Computed values

formula  symmetry  system  functional  result
Cu₂GaInO₄  P3̄m1, trigonal  neutral gallium antisite on the copper site, 32-atom host supercell  DFT (PBEsol)  average outward displacement of the defect's nearest neighbors 0.024 angstrom; maximum host-atom displacement Δr_max 0.073 angstrom
MoGeSi  Pnma  (100) surface, 9.3 Å film  DFT (PBE)  E_vac − E_F 4.89 eV
Sn₂BiSb₃Te₈  Cm, monoclinic  -  rev-vdW-DF2  average volume per atom 33.0 A^3/atom
(001)-oriented rutile-type MgH₂ surface  -  13.5 Å thick film  PET-OMat-S (machine-learned potential)  specific surface energy 0.69 J m-2